Computed values

formula  space group  functional  vibrational free energy F_vib at T = 50 K [meV per atom]  vibrational free energy F_vib at T = 100 K [meV per atom]  vibrational free energy F_vib at T = 200 K [meV per atom]  vibrational free energy F_vib at T = 298 K [meV per atom]  vibrational free energy F_vib at T = 600 K [meV per atom]  vibrational free energy F_vib at T = 1000 K [meV per atom]
Gd2Cl3  C2/m, #12  r2SCAN+rVV10  27  22  0.0  -33  -177  -428
Ca5Ta4O15  P-3c1  r2SCAN  64  63  53  36  -53  -227
AlMnGd3S7  P63, #173  r2SCAN  37  34  17  -9  -133  -357
CuY2Ge4O12  P-1, #2  r2SCAN  72  70  61  45  -41  -208
ordered Sb2Se1.5S1.5  P21/m, #11  r2SCAN+rVV10  25  19  -5  -41  -193  -455
MnMgSiO5  P-1, #2  r2SCAN+U  87  86  81  69  3  -139
Zn2Ba2P3  C2/m, #12  r2SCAN+rVV10  30  25  5  -27  -166  -411
MnCa2As2  Ibam, #72  r2SCAN  29  25  5  -25  -162  -404
In2La  Imma, #74  r2SCAN  16  8  -22  -65  -240  -532
ordered Ga0.5Al0.5Bi  R3m, #160  r2SCAN+rVV10  25  18  -9  -46  -205  -474
Ba3OS2  P-3m1, #164  r2SCAN+rVV10  25  19  -5  -40  -191  -452
FeEuTeO6  P-31c, #163  r2SCAN+U  67  65  56  40  -46  -216